Ca2BiTaO6 [#87], at a pressure of 4 GPa; HSE06@PBE; computed band gap Eg: 3.53 eV
Sr3Hf2SnO9 [#164], (0001) biaxial strain, ε∥ = +1.6%, ε⊥ = 0; WC; directionally averaged hole effective mass (harmonic mean): 1.196 m_e
Ga3Al2P5 [#160]; DFT-PBE; volume per atom: 20.9 Å3/atom
Tc2Al [#139], ε_[001] = -0.75%, uniaxial; DFT-PBEsol; density of states N(E) averaged over approximately EF ± 0.2 eV: 0.541 states/eV per atom; average vF: 4.368 10⁵ m/s; strain energy Es: 0.463 meV/atom; uniaxial tensile stress (negative in compression): -1.226 GPa